Calculated properties

Compound  System  Functional  Remark  Integral reaction energy at this coverage, averaged from zero coverage [eV]
O/H-Ge(110) (one H atop every surface Ge, 17.7 O per nm²)  reaction H2O(g) → O(surface) + H2(g), 1.36 nm² cell  RPBE//r2SCAN+rVV10  r2SCAN+rVV10 missed its lab check on metals; a rebuilt layer, which a real surface needn't reach  0.15
SrO-terminated, hydroxylated and reconstructed tetragonal SrTiO<sub>3</sub>(001) surface with two-Sr-bridging OH and lattice OH, after exchanging 0.8 OH per nm² for F  reaction OH(surface) + HF(g) → F(surface) + H2O(g), 1.21 nm² cell  HSE06//r2SCAN+rVV10  not checked against measurements  -0.81